TiTa5 [C2/m]
functional: HSE06 hybrid DFT
E_f: 0.04 eV atom⁻¹